Calculated properties

| Compound | Symmetry | Case | Method | Remark | Result |
|---|---|---|---|---|---|
| barium arsenide (BaAs$_{3}$) | C2/m | +1% uniaxial strain along [001] | AM05 | - | cell volume per atom 27.8 A^3/atom |
| ordered Mg$_{0.75}$Zn$_{0.25}$S$_{0.25}$Te$_{0.75}$ | R3m | - | PET-OMat-S (machine-learned potential) | without LO-TO splitting | top zone-centre optical mode 287 cm^-1 |